DFT results

ordered FeS0.25Te0.75 (space group Pmm2, orthorhombic), under biaxial strain of -1% in the (100) plane | PET-OMat-S (machine-learned potential) | cell volume per atom 21.4 Å³/atom
HfZr2N3 (space group P-3m1, trigonal), uniaxial strain ε = -2.4% along [11-20] | r²SCAN | average Poisson strain 0.699 %
diamond cubic Si | HSE06@PBE | calculated Eg 1.16 eV; vs measured: band gap 1.11 eV (300 K)
MoSSe (space group Cm, monoclinic), (100) biaxial strain, ε∥ = +1.5%, ε⊥ = 0 | GFN1-xTB (tight binding) (remark: doubtful: it relaxed to a cell whose proportions differ from the given one's by over 8%) | hole effective mass mh* harmonically averaged over directions 1.276 m_e | strain energy 4.490 meV/atom | mean in-plane normal stress in the tension-positive convention 2.445 GPa
V3TaNb2C6 (space group P-6, hexagonal), under +3.6% shear between [11-20] and [1-100] | GGA-PBE | density of states within about 0.4 eV of the Fermi energy 0.531 states/eV per atom | strain energy 2.975 meV/atom | shearing stress 2.350 GPa
NiCoB2 (space group P21/m), -1.5% uniaxial strain along [100], other dimensions held | GGA-PBEsol | density of states within about 0.2 eV of the Fermi energy 0.478 states/eV per atom | strain energy 2.943 meV/atom | tension-positive uniaxial stress -8.374 GPa
PtPd3SiGe3 (space group Pm, monoclinic), under biaxial strain of +1% in the (001) plane | GGA-PBE | cell volume per atom 16.4 Å³/atom
S (space group P3121, trigonal) | PBE+D3(BJ)+SOC | lowest zone-centre optic mode frequency (negative when imaginary) 157.6 cm⁻¹
Ga3As2Sb (space group P3m1, trigonal), under +6.75% shear between [11-20] and [1-100] | GGA-PBE | strain energy 12.80 meV/atom | shearing stress 2.319 GPa
Ni2CuSn (space group Fm-3m) | GGA-PBE | density of states within about 0.2 eV of the Fermi energy 0.563 states/eV per atom | average Fermi velocity 6.061 10⁵ m/s
WRu2 (space group Fd-3m) | r²SCAN | calculated Eg 0.00 eV
Cd7S2Se5 (space group Immm, orthorhombic), ordered, space group Immm, 29% unlike pairs | RPBE | energy measured from that of the Immm ordering with an unlike-pair fraction of 48% -0.123 meV/atom
Y2BiO2 (space group I4/mmm), -0.75% biaxial strain in the (001) plane | LDA | cell volume per atom 18.8 Å³/atom
CoPd3SiGe3 (space group Pm, monoclinic) | MACE-MPA-0 (machine-learned potential) | cell volume per atom 15.2 Å³/atom
ScBiSe2Te (space group R3m, rhombohedral) | PBE+D3(BJ) | cell volume per atom 27.2 Å³/atom
Al3PAs2 (space group P3m1, trigonal), under biaxial strain of -0.5% in the (0001) plane | PBE+D3(BJ) | cell volume per atom 21.8 Å³/atom
cubic BaTiO3, uniaxial strain ε = +1.5% along [001] | GGA-PBE | hole effective mass mh* harmonically averaged over directions 1.144 m_e | strain energy 1.980 meV/atom | tension-positive uniaxial stress 3.140 GPa
TiTa2NbCo8 (space group R3m, rhombohedral), uniaxial strain ε = -1.6% along [0001] | MACE-MPA-0 (machine-learned potential) | strain energy 2.294 meV/atom | tension-positive uniaxial stress -3.642 GPa
B3Sb2As (space group Imm2, orthorhombic) | r²SCAN | cell volume per atom 16.6 Å³/atom
Heusler TiCo2Sn (space group Fm-3m, cubic), 4.5 GPa | LDA (remark: doubtful) | density of states within about 0.2 eV of the Fermi energy 0.803 states/eV per atom
GaGeN2 (space group P63/mmc) | revPBE | calculated Eg 0.00 eV
LaScHf2O7 (space group C2/c, monoclinic), ordered, space group C2, 33% unlike pairs | SevenNet-0 (machine-learned potential) | aggregate shear-wave velocity VS 2.077 km s⁻¹ | Debye temperature (elastic) 274.1 K
wurtzite CdSe, uniaxial strain ε = -2% along [0001] | PBEsol0 | calculated Eg 1.95 eV; vs measured: unstrained CdSe (P63mc): band gap 1.7 eV (bulk)
Cr2HfZrN4 (space group Cmmm, orthorhombic), under biaxial strain of -1.5% in the (001) plane | WC | net magnetic moment μ 0.70 μB per atom